{"compound": "MoOCl4* + SiI3* → MoOCl3* + SiClI3* on the Si-terminated hexagonal MoSi2(10-11) surface", "method": "harmonic transition-state theory on r2SCAN+rVV10//rev-vdW-DF2", "remark": "the same calculation in rev-vdW-DF2 missed its lab check on barriers; the surface itself rearranges; the path may rise further; only an estimate, as no saddle converged; further bonds break past the saddle", "log10(k_rev/s⁻¹) at 300 °C, per site at unit coverages": 1.2}
{"compound": "cubic Y2O3", "space_group": "No. 206", "system": "O-Ge pair (O_i–Ge_Y), charge +2, spin 1/2, on the Y site with 6 O at a mean 2.28 Å, about C1 symmetry, nucleus: Y with 7 O at 2.23 to 2.54 Å, 2.26 Å from the atom with the most spin", "method": "PBEsol on HSE06 geometries", "remark": "the isotropic part lacks core polarization", "⁸⁹Y isotropic hyperfine coupling constant [MHz]": 3.57, "Y-89 axial HFCC b (A∥ = a_iso + 2b) [MHz]": 0.17}
{"compound": "near-interface Si dangling-bond defect backed by one Si and two O in SiO2 on Si(111)", "system": "1.4 Å into the amorphous SiO2 from interface 1, total charge 0, reaction: Si• + HCl → Si-Cl + H", "method": "HISS", "remark": "one path at one site in one model; an end point may not be fully relaxed; not checked against measurements", "reaction energy for infinitely separated reactants and products [eV]": -0.08}
{"compound": "baddeleyite-type HfO2", "system": "Rh at the Hf position, charge -2, spin 1/2, about C1 symmetry, nucleus: O with 2 Hf at 2.00 to 2.09 Å and 1 Rh at 2.12 Å, 2.12 Å from the atom with the most spin", "method": "r2SCAN on HSE06 geometries", "e²qQ/h for ¹⁷O [MHz]": -3.14, "net unpaired spin inside the atomic Voronoi polyhedron [electrons]": 0.012}
{"compound": "amorphous In-Ga oxide (In:Ga = 1:2)", "system": "In atom (bonded to 6 O; 3.77 Å from the defect) at an O vacancy (charge +2; the missing O was bonded to 1 In and 2 Ga; nearest metals Ga at 1.7 Å, Ga at 2.0 Å, In at 2.5 Å, Ga at 3.0 Å and Ga at 3.0 Å)", "method": "r²SCAN", "remark": "such values missed their lab check, which had only other elements; a learned potential made the glass", "¹¹⁵In quadrupolar coupling constant C_Q [MHz]": -165, "asymmetry parameter of the nuclear quadrupole interaction": 0.83}
{"compound": "Sn on B's site beside O on N's site in free-standing monolayer h-BN", "method": "r2SCAN+rVV10", "remark": "depends on the cell's size; a lower bound, as the guest's own compounds aren't counted; not checked against measurements", "E_form (neutral), B-rich, μ_Sn set by α-Sn, μ_O set by O2 gas [eV]": -0.50, "E_form (neutral), N-rich, μ_Sn set by α-Sn, μ_O set by O2 gas [eV]": -0.50}
{"compound": "gas-phase dissociation AsCl2(OiPr) → AsCl(OiPr) + Cl", "method": "PBE0-D3(BJ)//ωB97X-D3(BJ)", "remark": "not checked against measurements", "bond strength (BDE, 0 K) [eV]": 3.39}
{"compound": "reaction AlI2* + CuCl* → AlClI2* + Cu* on Al/Cu-terminated η2-CuAl(001) (axes b < c < a)", "method": "rev-vdW-DF2", "remark": "this method missed its lab check", "ΔE‡ from the separately adsorbed reactants [eV]": 0.37}